Computed values

1. orthorhombic Rb₂CdO₂ in Pbcn, negative charge carriers (e⁻): r²SCAN with spin–orbit coupling maximum PF/τ at room temperature 2.6 ×10¹⁰ W/(m K² s), maximum PF/τ at 600 K 7.1 ×10¹⁰ W/(m K² s), maximum PF/τ at 900 K 13 ×10¹⁰ W/(m K² s)
2. tetragonal BaSrTi₂N₄ in P4mm, holes: HSE06 with spin–orbit coupling maximum PF/τ at room temperature 29 ×10¹⁰ W/(m K² s), maximum PF/τ at 600 K 77 ×10¹⁰ W/(m K² s), maximum PF/τ at 900 K 110 ×10¹⁰ W/(m K² s)
3. K-dawsonite (potassium aluminum hydroxycarbonate), negative charge carriers (e⁻): r²SCAN with spin–orbit coupling peak τ-scaled power factor σS²/τ at room temperature under the constraint abs(S) ≥ 100 μV K⁻¹ 3.2 ×10¹⁰ W/(m K² s), peak τ-scaled power factor σS²/τ at 600 K under the constraint abs(S) ≥ 100 μV K⁻¹ 12 ×10¹⁰ W/(m K² s)
4. tetragonal AgBiMo₂O₈ in I4̄m2, negative charge carriers (e⁻): HSE06 with spin–orbit coupling maximum PF/τ at room temperature 13 ×10¹⁰ W/(m K² s), maximum PF/τ at 600 K 29 ×10¹⁰ W/(m K² s), maximum PF/τ at 900 K 37 ×10¹⁰ W/(m K² s)
5. Ba2SnTe2S2 in P21/m, electrons: r²SCAN with spin–orbit coupling (remark: The undoped crystal's own electrons and holes change the coefficient by 10 μV/K or more up to 10¹⁸ per cm³ at 900 K, and the second set's often at heavier doping and lower temperature too. Those values hang on the gap, and on giving electrons and holes the same relaxation time. r2SCAN usually makes a gap too narrow. HSE06 gives these bands a gap of 1.30 eV) maximum PF/τ at room temperature 6.0 ×10¹⁰ W/(m K² s), maximum PF/τ at 600 K 20 ×10¹⁰ W/(m K² s), maximum PF/τ at 900 K 37 ×10¹⁰ W/(m K² s)
6. trigonal GaSiTe₃ in P3̄1m, negative charge carriers (e⁻): HSE06 with spin–orbit coupling peak τ-scaled power factor σS²/τ at room temperature under the constraint abs(S) ≥ 100 μV K⁻¹ 9.2 ×10¹⁰ W/(m K² s)
7. tetragonal Ag₂HgGeS₄ in I4̄2m, negative charge carriers (e⁻): r²SCAN with spin–orbit coupling (remark: The undoped crystal's own electrons and holes change the coefficient by 10 μV/K or more up to 10¹⁸ per cm³ at 900 K, and the second set's often at heavier doping and lower temperature too. Those values hang on the gap, and on giving electrons and holes the same relaxation time. r2SCAN usually makes a gap too narrow. HSE06 gives these bands a gap of 1.22 eV) maximum PF/τ at room temperature 1.3 ×10¹⁰ W/(m K² s), maximum PF/τ at 600 K 3.7 ×10¹⁰ W/(m K² s), maximum PF/τ at 900 K 7.1 ×10¹⁰ W/(m K² s)
8. permingeatite (Cu₃SbSe₄), holes: HSE06 with spin–orbit coupling maximum PF/τ at room temperature 10 ×10¹⁰ W/(m K² s), maximum PF/τ at 600 K 33 ×10¹⁰ W/(m K² s), maximum PF/τ at 900 K 59 ×10¹⁰ W/(m K² s)
9. claudetite II (diarsenic trioxide), negative charge carriers (e⁻): HSE06 with spin–orbit coupling peak τ-scaled power factor σS²/τ at room temperature under the constraint abs(S) ≥ 100 μV K⁻¹ 10 ×10¹⁰ W/(m K² s)
10. tetragonal LiGe in I4₁/a, holes: HSE06 with spin–orbit coupling maximum PF/τ at room temperature 4.7 ×10¹⁰ W/(m K² s), maximum PF/τ at 600 K 19 ×10¹⁰ W/(m K² s), maximum PF/τ at 900 K 38 ×10¹⁰ W/(m K² s)
11. tetragonal MgCuAs in P4/nmm, negative charge carriers (e⁻): HSE06 with spin–orbit coupling peak τ-scaled power factor σS²/τ at 600 K under the constraint abs(S) ≥ 100 μV K⁻¹ 18 ×10¹⁰ W/(m K² s), peak τ-scaled power factor σS²/τ at 900 K under the constraint abs(S) ≥ 100 μV K⁻¹ 42 ×10¹⁰ W/(m K² s)
12. huntite CaMg₃(CO₃)₄, holes: HSE06 with spin–orbit coupling (remark: The holes are so heavy that they may hop rather than move in bands, which the calculation assumes) maximum PF/τ at room temperature 1.3 ×10¹⁰ W/(m K² s), maximum PF/τ at 600 K 0.75 ×10¹⁰ W/(m K² s), maximum PF/τ at 900 K 1.3 ×10¹⁰ W/(m K² s)